MgCd2HgTe4 (I-4, No. 82)
functional: SCAN+rVV10
CBM effective mass: 0.08 m_0

K4InCl5 (I4/m)
functional: SCAN+rVV10
CBM effective mass: 0.65 m_0

Ba2CdAsP (Ima2, No. 46)
functional: GGA-PBEsol
CBM effective mass: 0.41 m_0

Cs3TlCd2Ti2O8 (P-4, No. 81)
functional: DFT-LDA
CBM effective mass: 0.67 m_0

Ti2SiO6 (Cc, No. 9)
functional: r²SCAN
remark: doubtful
CBM effective mass: 2.52 m_0

YAgSSe (P21, No. 4)
functional: N12-SX
CBM effective mass: 0.44 m_0

WMo3Se4Te4 (Cm, No. 8), 2D sheet, 2 layers
functional: r2SCAN+D3(BJ)-ATM
CBM effective mass: 0.54 m_0

BaEuH2Cl2 (Imma, No. 74)
functional: HSE
CBM effective mass: 0.54 m_0

Cs2Li2CdHgSe4 (C222)
functional: N12
CBM effective mass: 0.18 m_0

AgInSeSO8 (Cm)
functional: HSE
CBM effective mass: 0.48 m_0

GaAl3P2As2 (Amm2, No. 38)
functional: GGA-PBEsol
CBM effective mass: 0.32 m_0

Bi2VSbO8 (I-4, No. 82)
functional: optB88-vdW
CBM effective mass: 2.54 m_0

Li2BaSiSTe3 (Cm, No. 8)
functional: r²SCAN
CBM effective mass: 0.38 m_0

Cs2BaCd2Se4 (C2/m, No. 12)
functional: HISS+SOC
CBM effective mass: 0.26 m_0

KNa4I5 (Immm, No. 71)
functional: TASK
CBM effective mass: 0.35 m_0

Tl2ZrBr6 (C2/m, No. 12)
functional: LAK
CBM effective mass: 1.66 m_0

PH4Br (P4/nmm, No. 129), 2D sheet, 2 layers
functional: rVV10
CBM effective mass: 0.79 m_0

HfZrS3Se (C2/m, No. 12), 2D sheet, 3 layers
functional: HSEsol
CBM effective mass: 0.38 m_0

SiAsS (P-1), sheet, 2 layers
functional: r2SCAN+D3(BJ)
CBM effective mass: 0.35 m_0

B4Te3SeS4 (P1, No. 1)
functional: HSE06+D3
remark: doubtful
CBM effective mass: 0.48 m_0

Sr2YScAg2S2Se4 (C2/m, No. 12)
functional: r²SCAN
CBM effective mass: 0.84 m_0

InAlSe2 (Cc, No. 9)
functional: HSE
CBM effective mass: 0.25 m_0

CaThBr6 (Pmma, No. 51)
functional: DFT-LDA
CBM effective mass: 3.16 m_0

Bi2MoO6 (C2/m)
functional: SG4
remark: doubtful
CBM effective mass: 5.50 m_0

In3Al2AsSb4 (C2, No. 5)
functional: r2SCAN+SOC
CBM effective mass: 0.05 m_0

TiMnRhGe (F-43m, No. 216)
functional: r²SCAN
CBM effective mass: 3.03 m_0

Rb3K2CuAs2 (R-3m, No. 166)
functional: HISS
CBM effective mass: 0.21 m_0

CdI2-type SiS2 (P-3m1, No. 164), 2D sheet, 2 layers
functional: GGA-PBEsol
CBM effective mass: 0.26 m_0

LaBrI2 (Cmcm, No. 63)
functional: r2SCAN+D3(BJ)
CBM effective mass: 2.01 m_0

LiCdPSe4 (I-4, No. 82)
functional: DFT-LDA
CBM effective mass: 0.31 m_0

Sb4S3Se3 (Pmc21, No. 26), 2D sheet, 1 layer
functional: rev-vdW-DF2
CBM effective mass: 0.19 m_0

Sr2Ca2Bi2S (I4/mmm, No. 139)
functional: WC
CBM effective mass: 0.06 m_0